Formula, Space group, Case, Functional, Remark, Result
monoclinic VCu2LiSeS3, Cm, -, HLE16, doubtful, directional harmonic mean hole mass ⟨1/mh*⟩⁻¹ 1.097 m_e
Pb4Se2STe, Cm, +2% uniaxial strain along [001], optB88-vdW, without LO-TO splitting, ω_max(Γ) 163 cm-1
Sn3Ge2Si, P3m1, -, GFN1-xTB (tight binding), -, mean atomic volume 28.0 Å³/atom
Li2BiIO6, Fm-3m, -, MACE-MPA-0 (machine-learned potential), -, mean atomic volume 14.6 Å³/atom
rhombohedral GaCdAsSe, R3m, on the lattice of CdInAsSe, PET-OMat-S (machine-learned potential), -, frequency of the lowest Γ-point optical mode (negative values denote imaginary frequencies) 49.89 cm-1
delafossite copper(I) gallium oxide, -, at 7.5 GPa, DFT-r2SCAN, -, static dielectric constant 9.5
trigonal CaBa2Se3, P-3m1, -, DD-RSH-CAM, -, computed min. direct gap 3.693 eV
hexagonal Al2NiAgTi2, P-6m2, -, DFT-r2SCAN, -, mean atomic volume 15.1 Å³/atom
orthorhombic CdMgSSe, Pmm2, +0.8% biaxial strain in the (010) plane, PET-MAD-S 1.6+D3(BJ) (machine-learned potential), -, average lattice thermal conductivity at 300 K 9.414 W m⁻¹ K⁻¹; directionally averaged lattice thermal conductivity at 300 K without isotope scattering 9.811 W m⁻¹ K⁻¹
tetragonal GaAlAgKS4, I-4, -, DFT-HSE06, -, electron band mass 0.26 m_e
BNbO4, I-4, on the lattice of BVO4, DFT-r2SCAN, without LO-TO splitting, ω_max(Γ) 1036 cm-1
tetragonal Al2GaP2As, I-4m2, "+4.5% biaxial strain in the (001) plane, other dimensions held", DFT-PBEsol, -, "strain-induced change in total energy 43.95 meV/atom; average in-plane normal stress (+ tensile, − compressive) 6.759 GPa"
rhombohedral Pb3HgSe3Te, R3m, at 6 GPa, GFN1-xTB (tight binding), -, mean atomic volume 23.2 Å³/atom
cubic RuZrLiP, F-43m, -, DFT-PBEsol, -, mean atomic volume 13.8 Å³/atom
monoclinic Zn6Se5O, Pm, -, SevenNet-0 (machine-learned potential), -, frequency of the lowest Γ-point optical mode (negative values denote imaginary frequencies) -49.98 cm-1
full-Heusler Fe2MnSi, -, +3.6% shear strain between [110] and [001], DFT-r2SCAN, without LO-TO splitting, ω_max(Γ) 379 cm-1
triclinic WInLu5O12, P1, -, HSE12+SOC, -, computed band gap Eg 4.72 eV
tetragonal NiNb2, I4/mcm, +0.8% biaxial strain in the (100) plane, DFT-HSE06, -, frequency of the lowest Γ-point optical mode (negative values denote imaginary frequencies) 18.20 cm-1
orthorhombic Ag2SiSe2Te, Cmc2_1, -, PET-OMat-S (machine-learned potential), -, G_VRH 14.15 GPa; isotropic Young's modulus in the Voigt–Reuss–Hill (VRH) scheme 38.28 GPa; Poisson's ratio (Hill) 0.353; longitudinal acoustic velocity (polycrystalline average) 3.414 km s⁻¹; isotropic aggregate VS 1.628 km s⁻¹; Debye characteristic temperature from elastic data 180.7 K
orthorhombic AlV5, Cmmm, -, DFT-PBEsol, without LO-TO splitting, ω_max(Γ) 389 cm-1
tetragonal W2Ti2N3, I4/mmm, -, vdW-DF-cx, -, electronic DOS in a window of about ±0.2 eV centered on the Fermi energy 0.348 states/eV per atom
rhombohedral ZrTiGeSe6, R3, -, PET-OMat-S (machine-learned potential), doubtful: it includes the strain energy of another functional's geometry, formation energy -0.80 eV atom⁻¹
tetragonal AlGaAg2Se4, I-42m, -, rMS-RPBEl, -, formation energy -0.44 eV atom⁻¹
tetragonal BiGa2As, P-4m2, -, DFT-PBEsol, without LO-TO splitting, ω_max(Γ) 223 cm-1